orthorhombic Mo3ZrB4 (Pmm2) by DFT-PBEsol -> D(E) averaged from about 0.2 eV below to about 0.2 eV above EF 0.372 states/eV per atom, G_VRH 184.4 GPa, Young's modulus E in the Hill approximation 452.7 GPa, Poisson's ratio νH in the Hill approximation 0.228, aggregate compressional wave velocity VP 8.034 km/s, isotropic aggregate VS 4.771 km/s
tetragonal PbSiGe6 (I-4), (001) biaxial strain, ε = +2% by GFN1-xTB (tight binding) -> D(E) averaged from about 0.2 eV below to about 0.2 eV above EF 0.036 states/eV per atom, strain energy Es 5.680 meV per atom, direction-averaged in-plane stress σip (positive for tension) 1.724 GPa
orthorhombic IrHf2Si2 (Immm) by DFT-r2SCAN -> D(E) averaged from about 0.2 eV below to about 0.2 eV above EF 0.500 states/eV per atom
tetragonal CuBa2O2F2 (I4/mmm), strained +5.4% in shear between [110] and [001] by r²SCAN+D3(BJ) -> D(E) averaged from about 0.2 eV below to about 0.2 eV above EF 0.105 states/eV per atom, strain energy Es 3.743 meV per atom, shear stress τ 1.409 GPa
hexagonal CuLaP (P63/mmc) by SCAN (remark: doubtful: the average over energy may be far from the value at the Fermi level itself, and can even change the other way) -> D(E) averaged from about 0.2 eV below to about 0.2 eV above EF 0.662 states/eV per atom
CaTi2Ir2 (I4/mmm) by DFT-r2SCAN -> D(E) averaged from about 0.2 eV below to about 0.2 eV above EF 0.780 states/eV per atom, directionally averaged bare plasma frequency 3.412 eV, Drude ħω_p (ab-plane component) 3.231 eV, unscreened plasma frequency along c 3.748 eV, direction-averaged ρλ 15.43 10⁻¹⁶ Ω m², basal-plane ρλ 16.61 10⁻¹⁶ Ω m²
AgCuZnGeTe4 (I-4), -0.75% biaxial strain in the (001) plane by r²SCAN+SOC -> D(E) averaged from about 0.2 eV below to about 0.2 eV above EF 0.063 states/eV per atom
cubic Cr2V (Fd-3m), in the unit cell of NbCr2 by DFT-PBEsol -> D(E) averaged from about 0.2 eV below to about 0.2 eV above EF 1.484 states/eV per atom, largest atomic spin magnetic moment 0.000 μB
rhombohedral Cu3La (R-3m), in the unit cell of SrCu3 by DFT-HSE06 -> D(E) averaged from about 0.2 eV below to about 0.2 eV above EF 0.562 states/eV per atom, mean carrier speed at the Fermi energy 5.086 10⁵ m/s
In2AlP3 (P-3m1), -1% biaxial strain in the (0001) plane by WC -> D(E) averaged from about 0.2 eV below to about 0.2 eV above EF 0.488 states/eV per atom
SnWSSe3 (P3m1) by DFT-PBEsol -> D(E) averaged from about 0.2 eV below to about 0.2 eV above EF 0.179 states/eV per atom
hexagonal RhCaP (P63/mmc) by DFT (LDA) -> D(E) averaged from about 0.2 eV below to about 0.2 eV above EF 0.638 states/eV per atom
γ-AlTi by WC+SOC -> D(E) averaged from about 0.2 eV below to about 0.2 eV above EF 0.919 states/eV per atom, mean carrier speed at the Fermi energy 3.658 10⁵ m/s
orthorhombic AgSrO2 (Cmmm) by SCAN -> D(E) averaged from about 0.2 eV below to about 0.2 eV above EF 0.175 states/eV per atom
Fe2Ni3Au (P4/mmm) by PBEsol+SOC -> D(E) averaged from about 0.2 eV below to about 0.2 eV above EF 0.841 states/eV per atom, largest atomic spin magnetic moment 2.630 μB, largest absolute orbital contribution to an atom's magnetic moment 0.057 μB
TiNiSi2 (P4/nmm) by DFT (LDA) -> D(E) averaged from about 0.2 eV below to about 0.2 eV above EF 0.694 states/eV per atom
orthorhombic VSi (Pnma) by DFT-PBEsol -> D(E) averaged from about 0.2 eV below to about 0.2 eV above EF 0.885 states/eV per atom
tetragonal NiIrGe4 (P4/mmm) by DFT-HSE06 -> D(E) averaged from about 0.2 eV below to about 0.2 eV above EF 0.267 states/eV per atom
Ti3N (P6322) by DFT-HSE06 (remark: doubtful: the average over energy may be far from the value at the Fermi level itself, and can even change the other way) -> D(E) averaged from about 0.2 eV below to about 0.2 eV above EF 0.229 states/eV per atom
tetragonal Al2Mo3 (P4/mbm) by vdW-DF-cx -> D(E) averaged from about 0.2 eV below to about 0.2 eV above EF 0.839 states/eV per atom
Ca2O2Cl3 (C2/m), -1% uniaxial strain along [100] by DFT-HSE06 -> D(E) averaged from about 0.2 eV below to about 0.2 eV above EF 0.302 states/eV per atom
orthorhombic GaAgRhCa2 (Imm2) by DFT-PBEsol -> D(E) averaged from about 0.2 eV below to about 0.2 eV above EF 0.479 states/eV per atom, G_VRH 28.12 GPa, Young's modulus E in the Hill approximation 73.82 GPa, Poisson's ratio νH in the Hill approximation 0.313, aggregate compressional wave velocity VP 4.298 km/s, isotropic aggregate VS 2.244 km/s
tetragonal Zr2YN3 (I4/mmm), (001) biaxial strain, ε = -0.5% by DFT-r2SCAN -> D(E) averaged from about 0.2 eV below to about 0.2 eV above EF 0.256 states/eV per atom, strain energy Es 1.102 meV per atom, direction-averaged in-plane stress σip (positive for tension) -2.728 GPa
ScMgAl (Imma) by DFT-PBEsol -> D(E) averaged from about 0.2 eV below to about 0.2 eV above EF 0.969 states/eV per atom, G_VRH 45.77 GPa, Young's modulus E in the Hill approximation 111.8 GPa, directionally averaged bare plasma frequency 4.148 eV, direction-averaged ρλ 11.86 10⁻¹⁶ Ω m², Poisson's ratio νH in the Hill approximation 0.222
RhPdO2 (R-3m), -3% uniaxial strain along [11-20] by DFT-HSE06 -> D(E) averaged from about 0.2 eV below to about 0.2 eV above EF 0.089 states/eV per atom, strain energy Es 6.985 meV per atom, uniaxial stress (tension positive) -6.266 GPa
orthorhombic CrNi (Pmma) by AM05 -> D(E) averaged from about 0.2 eV below to about 0.2 eV above EF 1.104 states/eV per atom, mean carrier speed at the Fermi energy 2.115 10⁵ m/s
hexagonal Al6PtSi2 (P-62m) by DFT-r2SCAN -> D(E) averaged from about 0.2 eV below to about 0.2 eV above EF 0.246 states/eV per atom
orthorhombic Ni3Nb (Pmmn), +2% strain applied along the [010] axis by DFT-r2SCAN -> D(E) averaged from about 0.2 eV below to about 0.2 eV above EF 0.649 states/eV per atom, strain energy Es 4.284 meV per atom, uniaxial stress (tension positive) 5.509 GPa
Hf3Pt2 (P-3m1) by rSCAN -> D(E) averaged from about 0.2 eV below to about 0.2 eV above EF 0.885 states/eV per atom
orthorhombic RuHf2Si2 (Immm) by DFT-r2SCAN -> D(E) averaged from about 0.2 eV below to about 0.2 eV above EF 0.450 states/eV per atom
CrB-type YSi by LAK -> D(E) averaged from about 0.2 eV below to about 0.2 eV above EF 0.452 states/eV per atom, mean carrier speed at the Fermi energy 4.851 10⁵ m/s
trigonal Al2GaN2P (P3m1), [11-20] axis strained by -2.25%, remaining dimensions unchanged by SCAN -> D(E) averaged from about 0.2 eV below to about 0.2 eV above EF 0.071 states/eV per atom